## monoclinic Ru-Pt compound Ru$_{3}$Pt$_{2}$ (C2/m, #12)
r2SCAN results
interband ε2 (0.5 eV): 216
interband ε2 (0.75 eV): 115
interband ε2 (1 eV): 75
interband ε2 (1.25 eV): 65
interband ε2 (1.5 eV): 64
interband ε2 (2 eV): 42

## monoclinic Rh-Ir-Zn compound Rh$_{4}$Ir$_{3}$Zn (C2/m, #12)
r2SCAN results
interband ε2 (3 eV): 18
interband ε2 (5 eV): 5.7

## orthorhombic Fe-Co-Ni compound Fe$_{3}$Co$_{2}$Ni$_{3}$ (Immm, #71)
r2SCAN results
interband ε2 (3 eV): 16
interband ε2 (5 eV): 5.1

## trigonal silver manganese chloride (AgMn$_{2}$Cl$_{6}$) (P-31m, #162)
r2SCAN+U results
interband ε2 (0.5 eV): 18
interband ε2 (0.75 eV): 2.9
interband ε2 (1 eV): 1.0
interband ε2 (1.25 eV): 2.3
interband ε2 (1.5 eV): 1.2
interband ε2 (2 eV): 0.69

## orthorhombic Cu-Ag compound Cu$_{7}$Ag (Cmmm, #65)
r2SCAN results
interband ε2 (0.5 eV): 24
interband ε2 (0.75 eV): 5.2
interband ε2 (1 eV): 2.0
interband ε2 (1.25 eV): 1.0
interband ε2 (1.5 eV): 0.64
interband ε2 (2 eV): 7.0

## rhombohedral Cd$_{4}$HgPo$_{5}$ (R3m, #160)
r2SCAN+rVV10 results
interband ε2 (3 eV): 7.5
interband ε2 (5 eV): 6.8

## tetragonal Co-Zn-In compound Co$_{3}$ZnIn$_{2}$ (P4/mmm, #123)
r2SCAN results
interband ε2 (0.5 eV): 50
interband ε2 (0.75 eV): 21
interband ε2 (1 eV): 22
interband ε2 (1.25 eV): 29
interband ε2 (1.5 eV): 27
interband ε2 (2 eV): 19

## tetragonal Cu-Ag-Au compound CuAg$_{12}$Au$_{3}$ (P4/mmm, #123)
r2SCAN results
interband ε2 (0.5 eV): 53
interband ε2 (0.75 eV): 19
interband ε2 (1 eV): 5.8
interband ε2 (1.25 eV): 2.6
interband ε2 (1.5 eV): 1.5
interband ε2 (2 eV): 0.64

## tetragonal Sr-Ag compound Sr$_{8}$Ag (I4/mmm, #139)
r2SCAN results
interband ε2 (0.5 eV): 74
interband ε2 (0.75 eV): 52
interband ε2 (1 eV): 32
interband ε2 (1.25 eV): 17
interband ε2 (1.5 eV): 10
interband ε2 (2 eV): 4.8

## rhombohedral Mg-Ag-Au-Al compound Mg$_{2}$AgAu$_{4}$Al (R-3m, #166)
r2SCAN results
interband ε2 (0.5 eV): 95
interband ε2 (0.75 eV): 42
interband ε2 (1 eV): 33
interband ε2 (1.25 eV): 25
interband ε2 (1.5 eV): 23
interband ε2 (2 eV): 22

## tetragonal Ti-W-Co compound Ti$_{4}$WCo$_{5}$ (P4/mmm, #123)
r2SCAN results
interband ε2 (3 eV): 28
interband ε2 (5 eV): 10

## monoclinic Ba-Zn-In compound Ba$_{2}$ZnIn$_{3}$ (Cm, #8)
r2SCAN results
interband ε2 (0.5 eV): 19
interband ε2 (0.75 eV): 17
interband ε2 (1 eV): 20
interband ε2 (1.25 eV): 24
interband ε2 (1.5 eV): 26
interband ε2 (2 eV): 23